Computed values

Q: What does DFT-r2SCAN give for Zr₂NiPt (No. 11)?
A: The colour CIELAB (L*) is 77, the colour CIELAB (a*) is 0.00, the colour CIELAB (b*) is 3 and the colour CIELAB (C*) is 3.